We ran r2SCAN meta-GGA on the (0 1 0) surface of Mg-La-Y-Ir compound Mg₃LaY₂Ir₃ in Amm2, No. 38 (6.3-Å-thick slab) and found that its E_vac − E_F is 3.18 eV. When the point defect Zn_Hf (q = 0) (13-fold site) in In₂ZnPdPt₂Hf₃ in Cm, No. 8 (27 atoms/cell) is calculated with HSE06 hybrid DFT (remark: doubtful: a label or description may not fit the structure that was computed), the electronic DOS in a window of about ±0.4 eV centered on the Fermi energy is 0.332 states/eV per atom. We ran rev-vdW-DF2 on the point defect Zr_Ti in Ti-Pd-In-Ga compound Ti₂Pd₂InGa in P6̄m2, No. 187 (1 of 12 replaced) and found that its electronic DOS in a window of about ±0.4 eV centered on the Fermi energy is 0.709 states/eV per atom. We ran r2SCAN meta-GGA on the (1 0 1) surface of FeIn₂S₄ (iron thioindate) in I4̄2m, No. 121 (14.8-Å-thick slab) and found that its net magnetic moment μ is 0.57 μB/atom. When the point defect Vac_In (q = 0) in La-In-Al compound La₆In₂Al in P31m, No. 157 (27 atoms/cell) is calculated with AM05, the electronic DOS in a window of about ±0.4 eV centered on the Fermi energy is 1.270 states/eV per atom. We ran bond-order (force field) on the (0 1 0) surface of CdZn₂Te₃ (cadmium zinc telluride) in Imm2, No. 44 (6.6-Å-thick slab) and found that its specific surface energy is 0.71 J/m2. When LiNi₂Si (lithium nickel silicide) in Fm3̄m, No. 225 is calculated with HISS, the calculated bandgap energy is 0.00 eV. When the point defect Pt_Rh in RhBO₃ in R3̄c, No. 167 (1 of 8 replaced) is calculated with r2SCAN meta-GGA (remark: doubtful), the energy of substitution is 2.32 eV. We ran TM on the point defect Zr_Ta (site 1 of 3) in Ta-Nb compound Ta₇Nb in I4/mmm, No. 139 (doped with 3.57% zirconium) and found that its electronic DOS in a window of about ±0.4 eV centered on the Fermi energy is 1.368 states/eV per atom. We ran HSE06+D3(BJ) on Hf3VS8 in P2/m and found that its electronic DOS in a window of about ±0.4 eV centered on the Fermi energy is 0.024 states/eV per atom, its spin polarization near E_F is 58.10 % and its maximum atom-resolved spin moment is 1.096 Bohr magnetons. When Zr substituting for Al in Al2O3 in Pbcn (1 in 16) is calculated with HSE06 hybrid DFT (remark: doubtful: it includes the strain energy of another functional's geometry), the energy of substitution is 1.98 eV. When the (1 1 0) surface of Rh-Cu compound Rh₃Cu₄ in I4/mmm, No. 139 (9.4-Å-thick slab) is calculated with DFT-LDA, the E_vac − E_F is 5.18 eV. When the Ca-Mg-Au compound CaMg₄Au₂ in P4₂/mnm, No. 136 is calculated with GGA-PBEsol, the calculated bandgap energy is 0.00 eV. When the Co-Zn-Al compound Co₂ZnAl₃ in P4/mmm, No. 123 is calculated with HSE06 hybrid DFT, the calculated bandgap energy is 0.00 eV. We ran GGA-PBEsol on YCo₂Si₂ (yttrium cobalt silicide) in I4/mmm, No. 139 and found that its electronic DOS in a window of about ±0.2 eV centered on the Fermi energy is 0.569 states/eV per atom. When the Gd-Pd-Cd-Sn compound Gd₃Pd₃CdSn₂ in Amm2, No. 38 is calculated with GGA-PBEsol, the net magnetic moment μ is 2.38 μB/atom.